First-principles data

Tl4SeS3 (space group Fmm2)
functional: DFT-r2SCAN
harmonic average of the effective mass of holes over crystal directions: 0.543 m_0
mixing enthalpy with respect to I4/mcm TlSe and I4/mcm TlS: 3.180 meV per atom

GeSiN2O (space group P2_1)
functional: DFT-PBE
unit-cell parameter a: 5.410 angstrom
unit-cell parameter b: 5.027 angstrom
cell length c: 5.429 angstrom
density: 3.644 g cm⁻³
mean nearest-neighbor separation: 1.707 angstrom
lattice angle β of the conventional cell: 116.7 °

wurtzite aluminium phosphide (10-10), 10.0 Å thin film
functional: DFT-PBE
remark: doubtful: it includes the strain energy of another functional's geometry
γ_surf: 0.79 J/m²

Hf4PdCd (space group C2/m), (100) surface, 17.8 Å film
functional: DFT-PBE
DOS within ~0.2 eV of EF: 1.088 states/eV per atom